Simulation summary

O-deficient site (V_O) with added H close to the a-HfO<sub>2</sub>/a-In<sub>3</sub>GaZn<sub>2</sub>O<sub>8</sub> interface, 2.9 Å into the amorphous In3GaZn2O8 from interface 1 by HISS (remark: one site in one model; the glass itself may hold the carrier; the passivant doesn't stay bonded at the defect; includes a wider rearrangement of the stack; its depth differs with its charge; the same calculation in HSE06 missed its lab check) → transition level above valence band of amorphous In3GaZn2O8 (+3/+1) 2.92 eV